Calculated properties

Task: estimate the HSE06 result for a H–H defect pair (Hᵢ–Hᵢ) in 4H-carborundum (4H polytype, charge -1, spin 1/2, about C1 symmetry, nucleus: C with 4 Si at 1.86 to 1.90 Å and 1 H at 2.00 Å, 2.0 Å from the atom with the most spin) (remark: this charge is never the stable one).
Answer: principal ¹³C hyperfine coupling constant of smallest magnitude 17.1 MHz, principal ¹³C hyperfine coupling constant of intermediate magnitude 17.2 MHz, largest-magnitude principal value of the ¹³C hyperfine tensor 35.4 MHz and core-polarization contribution to the ¹³C isotropic hyperfine coupling constant -5.41 MHz

Q: What does HSE06 give for substitutional As (As_C) in carbon (No. 227) (charge 0, spin 1/2, about C3v symmetry, nucleus: C with 4 C at 1.53 to 1.55 Å, 4.38 Å from the atom with the most spin, mean of 3 alike) (remark: the cell is far too small for this state)?
A: The principal ¹³C hyperfine coupling constant of smallest magnitude is 36.1 MHz, the principal ¹³C hyperfine coupling constant of intermediate magnitude is 36.2 MHz, the largest-magnitude principal value of the ¹³C hyperfine tensor is 37.2 MHz and the core-polarization contribution to the ¹³C isotropic hyperfine coupling constant is 0.90 MHz.